Calculated properties

aqueous cleavage of the Si-O bond of SiF3-OB(OH)3⁻ (a cluster model of borosilicate glass) by F⁻, plus 3 explicit H2O, etchant conc. 1 M, proceeding associatively | LC-ωPBE-D3(BJ)/SMD//B3LYP-D4 (remark: this method missed its lab check; continuum solvation is poor at so high a charge) | Gibbs energy barrier at 25 °C (largest rise from the reactants or any minimum reached first): 50.7 kJ/mol | log10 of the Eyring rate per bond in s⁻¹ (25 °C, 1 mol/L of etchant): 3.9